First-principles data

According to HSE06 hybrid DFT, ordered Ga0.5Al0.5N (R3m) has a calculated minimum direct band gap of 3.908 eV.
According to DFT (PBEsol), KCuC2 (P4/mmm) has an incompressibility of 36 GPa.
According to r2SCAN meta-GGA, ordered CdS0.8Se0.2 (Cm) (uniaxial strain ε = +1.5% along [010]) has an E_strained − E_unstrained of 0.858 meV/atom and a tension-positive uniaxial stress of 0.702 GPa.
At the DFT-LDA level, AuSnAs (R3m) shows a CBM effective mass of 0.06 m0.
According to r2SCAN meta-GGA, Al5NPAs3 (Cm) has a CBM effective mass of 0.45 m0.
At the PET-OMat-S (machine-learned potential) level, ordered InP0.25As0.75 (Amm2) shows an average lattice thermal conductivity at 300 K of 21.99 W/m·K and an isotropic average of the lattice thermal conductivity tensor at 300 K in the absence of isotopic disorder of 22.03 W/m·K.
According to HISS, tetragonal yttrium dicarbide (I4/mmm) (+2% equibiaxial strain in (001)) (remark: without LO-TO splitting) has a highest phonon wavenumber at q = 0 (without LO–TO splitting) of 1783 1/cm.
At the r2SCAN meta-GGA level, GaBP2 (P3m1) (-1% uniaxial strain along [1-100]) shows an a-axis lattice constant of 3.482 Å, a c-axis lattice parameter of 5.925 Å, a crystal density of 3.779 g/cc, a mean NN distance of 2.075 Å, a minimum first-shell coordination distance d_min of B of 1.979 Å and a longest B bond length in the first coordination shell of 2.116 Å.
At the DFT (PBEsol) level, In5AlAs6 (R3) shows an average volume per atom of 27.2 A^3/atom.
At the r2SCAN+rVV10 level, Ga4SeTe5 (R-3m) (on the lattice of Sb4SeTe5) shows a mean NN distance of 2.826 Å and a mean distance between the gallium site and the 6 closest atoms of 2.908 Å.
According to PET-MAD-S 1.6 (machine-learned potential), Ti2Ge3C5 (P3m1) has an average volume per atom of 12.4 A^3/atom.
According to r2SCAN meta-GGA, CsZnP (P6_3/mmc) (remark: without LO-TO splitting) has a highest phonon wavenumber at q = 0 (without LO–TO splitting) of 309 1/cm.